Ba₂Mg in No. 140 by DFT (PBEsol) → lattice constant a 8.923 Å, lattice constant c 7.159 Å, density 3.483 g/cm³, mean distance to the nearest neighbour 3.706 Å, shortest distance between two atoms 3.580 Å
Ti₂GeSi₃ in No. 5 by DFT (PBE) → lattice constant a 4.868 Å, lattice constant b 8.371 Å, lattice constant c 4.954 Å, density 4.769 g/cm³, mean distance to the nearest neighbour 2.568 Å, β of the conventional cell 119.4 °